At the harmonic transition-state theory on r2SCAN+rVV10//rev-vdW-DF2 level, the reaction Mo(Cp)* + H* → Mo* + CpH* on Mo(110) (remark: the same calculation in rev-vdW-DF2 missed its lab check on barriers; the saddle is only one stage's, and another may be higher; the barrier may be far too high, as the path may not begin at the reactant's lowest pose; DFT didn't follow the whole path) shows a log10 of the forward rate constant in s⁻¹ (200 °C, per site at unit coverages) of 1.5, a log10 of the forward rate constant in s⁻¹ (300 °C, per site at unit coverages) of 3.4, a log10 of the forward rate constant in s⁻¹ (400 °C, per site at unit coverages) of 4.8 and a log10 of the backward rate constant in s⁻¹ (300 °C, per site at unit coverages) of 10.6.